Computed values

rev-vdW-DF2//r2SCAN+rVV10 predicts that the reaction [C6H5N]H* + Ru(EtCp)2 → [C6H5N]Ru(EtCp)* + EtCpH (Ru(EtCp)2 = bis(ethylcyclopentadienyl)ruthenium) at a full inhibitor layer of aniline (bound by aniline → C6H6N* + H*; 1.7 per nm²) on pristine amorphous HfO2 (simulation cell cross-section 1.19 nm²) (remark: not checked against measurements; one patch of a glass that a learned potential made) has a transition-state energy (relative to the separated reactants) of 2.44 eV, a reaction energy (from the separated reactants to the adsorbed products) of 1.53 eV and a reaction energy (from the separated reactants to the separated products) of 2.05 eV.